Calculated properties

At the r²SCAN level, HfNb3O8 in Pmmm, No. 47 shows a theoretical band gap of 0.00 eV.